{"compound": "monoclinic Ba1 Ca1 F7 Mo1", "space_group": "P21/c", "method": "r2SCAN+U shifted to the HSE06 gap", "direct absorption onset at α = 1 μm⁻¹ [eV]": 6.76, "calculated absorption onset energy minus bandgap [eV]": 2.29, "direct absorption onset at α = 10 μm⁻¹ [eV]": 8.22, "direct optical absorption coefficient α at λ = 589 nm [per μm]": 0.00, "ideal solar cell efficiency for a 0.5 μm thick absorber with direct absorption only [%]": 0.0}
{"compound": "Cs3CuBr5", "space_group": "I422", "method": "r2SCAN+U+rVV10", "cesium 5p occupation number per atom": 6.0, "occupied Cs 5p band center relative to the valence band maximum [eV]": -6.62, "copper 3d occupation number per atom": 9.4, "occupied Cu 3d band center relative to the valence band maximum [eV]": -3.40, "bromine 4p occupation number per atom": 5.7, "occupied Br 4p band center relative to the valence band maximum [eV]": -1.09}